Simulation summary

| compound | case | functional | remark | In 1s BE shift (initial state only) vs. mean In BE of the defect-free film [eV] | initial-state contribution to the In 1s binding energy shift, referenced to the same atom with no defect present [eV] |
|---|---|---|---|---|---|
| a-InGaZnO4 model prepared by cooling at 270 K/ps | In atom (bonded to 5 O; 2.77 Å from the defect) at an O vacancy holding one H (charge +1; as H on metal; the missing O was bonded to 1 In and 2 Zn; nearest metals Zn at 1.8 Å, In at 2.2 Å, Zn at 2.3 Å, In at 2.8 Å and Ga at 3.1 Å) | DFT (r2SCAN) | not checked against measurements; a learned potential made the glass; includes a lasting rearrangement of the glass; without the cell's charged background, about 0.2 eV higher per unit of positive charge; with the core hole its sign may differ | 0.38 | 0.13 |